We ran r²SCAN+rVV10 on La6GeAs2S3 (C2/m) and found that its S 3p PDOS at E_F (states/eV/S atom) is 0.047. When Mn3Ni4Ge4 (Immm) is calculated with DFT (r2SCAN), the unscreened plasma frequency is 3.69 eV, the root-mean-square Fermi velocity is 4.07 ×10⁵ m/s, the ρ·λ is 17.7 ×10⁻¹⁶ Ω m², the smallest intraband plasma frequency is 3.25 eV, the largest principal plasma frequency is 4.19 eV and the ρλ along the most favorable axis is 15.1 ×10⁻¹⁶ Ω m². When ordered ZrAs0.75P0.25 (P-3m1) is calculated with DFT (r2SCAN), the P 3p orbital occupancy per atom is 3.7 and the P 3p-band center vs. E_F (occupied states) is -4.19 eV. When La2CuBi4 (P-4m2) is calculated with r²SCAN+rVV10, the elastic stiffness C11 is 110 GPa, the elastic stiffness C12 is 55.2 GPa, the elastic stiffness C13 is 36.2 GPa, the elastic stiffness C33 is 83.2 GPa, the elastic stiffness C44 is 29.0 GPa and the elastic stiffness C66 is 51.1 GPa.